First-principles data

[r2SCAN+rVV10] Cs2NiTe2 (Immm): nearest neighbours (Ni–Te) = 2.55 Å, nearest neighbours (Cs–Te) = 3.80 Å
[HSE06] KCuAsCl6 (C2): calculated least direct gap = 2.38 eV
[r2SCAN+rVV10] C28H24N6NiO4S4 (P-1): calculated least direct gap = 0.96 eV
[r²SCAN] palladium silicide (Pd2Si) (Pnma): colour CIELAB (L*) = 79, colour CIELAB (a*) = -2, colour CIELAB (b*) = 3, colour CIELAB (C*) = 4
[r²SCAN] Rb2Li14Pd3O14 (Immm): nearest neighbours (Li–O) = 1.86 Å, nearest neighbours (Pd–O) = 2.02 Å, nearest neighbours (Rb–O) = 2.91 Å
[r²SCAN] CaY3Pt4 (I4/mmm): mean Bader basin volume (Ca) = 12.4 Å³, mean Bader basin volume (Y) = 14.4 Å³, mean Bader basin volume (Pt) = 28.1 Å³
[r²SCAN] MgPt4CuGa2 (R-3m): mean Bader basin volume (Mg) = 4.8 Å³, mean Bader basin volume (Pt) = 19.7 Å³, mean Bader basin volume (Cu) = 10.2 Å³, mean Bader basin volume (Ga) = 10.8 Å³
[r²SCAN] Pr2Sm3NpN6 (C2/m) (remark: 4f levels left out): states at Fermi level with spin-orbit coupling = 0.17 per eV per atom
[r²SCAN] ThZn4 (I4/mmm): states at the Fermi level = 0.43 per eV per atom
[r²SCAN] MnTa2Te4 (C2/m): net moment = 0.00 μB per atom
[r²SCAN] Sc2FePtC (P4/mmm): plasma frequency = 3.96 eV, rms Fermi velocity = 3.77 ×10⁵ m/s, resistivity times mean free path = 13.2 ×10⁻¹⁶ Ω m², lowest plasma frequency = 3.43 eV, highest plasma frequency = 4.85 eV, resistivity times mean free path along best axis = 10.2 ×10⁻¹⁶ Ω m²
[r²SCAN] Zr5Ir2 (C2/c): absorption of a small sphere in water (400 to 700 nm) = 15 μm²/μm³, absorption of a small sphere in water (700 to 1350 nm) = 4.3 μm²/μm³